DFT results

Formula & Space group & System & Theory & Remark & Result \\
\hline
BuPO3H2 adsorbed on Mo(110), with half a layer of O in threefold hollows (2×1) & - & intact molecule, surface coverage 0.55 nm^-2 & vdW-DF2 & not checked against measurements; at best metastable, as a reacted form is lower in r2SCAN+rVV10 & E$_{ad}$ (negative values indicate attraction to the surface) -1.74 eV \\
Bi segregated at the Σ9 (221)[1$\bar{1}$0] symmetric tilt grain boundary in fcc Cu & - & X_Cu substitutional at the GB, distance to GB plane 0.5 Å, one X atom per 0.77 nm² & r2SCAN & this method missed its lab check & segregation energy relative to a substitutional site in bulk Cu (negative = favorable segregation) -0.47 eV \\
monoclinic HfO2 & P21/c & C on O's site next to a vacancy of O, charge -1, spin 1/2, on the O site with 4 Hf at a mean 2.20 Å and the O site with 3 Hf at a mean 2.08 Å, about C1 symmetry, nucleus: O with 4 Hf at 2.10 to 2.26 Å, 2.1 Å from the atom with the most spin & HSE06 & - & ¹⁷O isotropic hyperfine coupling constant -7.88 MHz; axial component of the ¹⁷O hyperfine tensor, (A∥ − A$_{iso}$)/2 -1.64 MHz; eQV_zz/h at the ¹⁷O nucleus -0.78 MHz; electric field gradient asymmetry parameter 0.88; N↑ − N↓ in the atom's Voronoi cell 0.012 electrons; integrated s spin density inside the atomic PAW sphere 0.001 electrons \\
gas-phase reaction TiCl3(O2CH) → TiCl3 + O2CH & - & - & a collision-limit estimate on ωB97M(2)//PBE0-D3(BJ) & not checked against measurements & upper limit of log10 k∞ (k∞ in s⁻¹) at 200 °C -24.3; upper limit of log10 k∞ (k∞ in s⁻¹) at 300 °C -16.8; upper limit of log10 k∞ (k∞ in s⁻¹) at 400 °C -11.5 \\
pair of neutral Si and Ru atoms in vacuum & - & collision: head-on, energy: CM frame, electronic state: lowest found & scalar-relativistic CCSD(T) & not checked against measurements & turning-point distance for a collision energy of 1000 eV 0.525 angstrom; turning-point distance for a collision energy of 3000 eV 0.3551 angstrom \\
elementary step HfHCl* → HfCl* + H* at the Hf/N-terminated (100) surface of HfN & - & - & harmonic transition-state theory on RPBE//rev-vdW-DF2 & the program warned about an electronic state & log10 k$_b$ (s⁻¹ per site, unit coverages) at 300 °C 8.8 \\
tetragonal P42/nmc ZrO$_2$ containing 6.25 Sr atoms per 100 cation sites and 3.12 compensating vacancies per 100 O sites (dopants successively filling adjacent cation sheets normal to the polar phase's [010] direction) & - & unstrained Zr$_{30}$Sr$_2$O$_{62}$ supercell & r²SCAN+rVV10 & - & density 5.969 g/cm³; effective infrared-active mode frequency 250 cm-1 \\
low-density amorphous InGaZnO$_4$ (4.75 g/cm³) & - & O atom (bonded to 1 In, 1 Ga and 1 Zn; 3.36 Å from the defect) at an O vacancy holding one H (charge -1; as H on metal; the missing O was bonded to 2 In, 1 Ga and 1 Zn; nearest metals Ga at 1.7 Å, Zn at 2.6 Å, In at 2.6 Å, In at 3.0 Å and Zn at 3.4 Å) & r2SCAN & not checked against measurements; a learned potential made the glass; it may ionize in a larger cell; metals trap two of the electrons, and in HSE06 such forms are almost never as stable as charge +1; includes a lasting rearrangement of the glass; without the cell's charged background, about 0.2 eV higher per unit of positive charge; with the core hole its sign may differ & O 1s XPS binding energy shift (initial-state approximation) referenced to the mean of all O sites in the defect-free film -0.28 eV; O 1s binding energy shift in the initial-state approximation, relative to the same atom without the defect 0.08 eV \\
(2×1)-reconstructed Si(100) surface with one Si–OH and one Si–H per dimer, all Si–OH on the same side of the row & - & N atom (in N2, which has no bond to the surface; bonded to N; one of 2 alike) of reacted N2O (split into N2 (with no bond to the surface) and O (on Si)), adsorbed at an areal density of 0.85/nm² & PBEsol ΔSCF on r²SCAN+rVV10 geometries & other products may be lower; less sure, as electrons probably drifted into a level that the hole pulls down; a charge-transfer final state, so the main line may lie higher & N 1s BE (vs. E$_{vac}$ of the adsorbate-free surface, one-point calibration to experiment) 405.63 eV \\
AlTa$_2$C & P6$_3$/mmc, no. 194 & W diffusion by exchange with a vacancy, replacing aluminum, with an aluminum-site vacancy as its partner & r2SCAN & this method missed its lab check; diffusion in real samples may be far faster & diffusion activation energy at the equilibrium vacancy concentration, bulk Al reference 4.45 eV \\
the reaction RuOF4* + BH2* → RuOF3* + BH2F* on Ru(0001) & - & - & RPBE//rev-vdW-DF2 & - & activation energy E$_a$ (reference: reactants adsorbed separately) 0.55 eV \\
Mo substituting for one Pd atom at a depth of 1.9 Å in Pd(100) & - & - & BEEF-vdW on rescaled rev-vdW-DF2 geometries & the same calculation in rev-vdW-DF2 missed its lab check on pure metals & E$_f$(Mo_Pd) with respect to solid Mo and Pd -1.14 eV; segregation energy E$_{seg}$ with respect to the same type of site at a depth of 3.9 Å (negative if this site is favoured) -0.07 eV \\
a-Si$_3$N$_4$ surface bearing 4.3 NH$_2$ groups and 4.3 NH groups per nm² & - & reaction [C6H4N3]* + HfCp(NMe2)3 → NMe2* + [C6H4N3]Hf(C5H5)(NMe2)2 (HfCp(NMe2)3 = (cyclopentadienyl)tris(dimethylamido)hafnium) at a full inhibitor layer of benzotriazole (bound by benzotriazole + NH2* → C6H4N3* + NH3; 3.4 per nm²), less one molecule per cell,, simulation cell cross-section 1.16 nm² & r²SCAN+rVV10 & one patch of a glass that a learned potential made; the slab has a lower form & shorter active Hf-N distance in the transition state 2.27 angstrom; max of the two reacting Hf-N distances at the TS 3.28 angstrom; shorter active N-Si distance in the transition state 1.97 angstrom; max of the two reacting N-Si distances at the TS 2.47 angstrom \\
SiF$_4$(a) → SiF$_3$(a) + F(a) on the Ir(211) facet & - & - & harmonic transition-state theory on rev-vdW-DF2 & this method missed its lab check on barriers & log10 of the forward rate coefficient in s⁻¹ at 200 °C 4.4; log10 of the forward rate coefficient in s⁻¹ at 300 °C 5.7; log10 of the forward rate coefficient in s⁻¹ at 400 °C 6.6; log10 k$_b$ (s⁻¹ per site, unit coverages) at 300 °C 4.1; log10 of the reaction probability per incident gas molecule at 300 °C -7.3 \\
the gas-phase ligand exchange Cu(iPr-amd) + Al(CH3)2Cl → CuCl + Al(iPr-amd)(CH3)2 & - & iPr-amd: N,N'-diisopropylacetamidinate & ωB97X-D3(BJ) & - & length of the newly formed Cu–Cl bond in the first product 2.08 angstrom; Cu–Cl Mayer bond order in the first product (new bond) 0.94; Cu Hirshfeld charge (first product) 0.42 e; r_Al–N (new bond in product 2) 1.94 angstrom; MBO(Al–N) for the new bond in the second product 1.30; net charge on Al in the second product from Hirshfeld population analysis 0.47 e \\
a Si vacancy near the interface of Si4O5N2 on Si(001) & - & 3.3 Å into the Si from interface 2, at a site bonded to 4 Si, Fermi level at the VBM of Si, against Si & r2SCAN & one site in one model; probably a metastable form; not converged with the cell's size; not checked against measurements & ΔH$_f$ (q = -1) 3.98 eV \\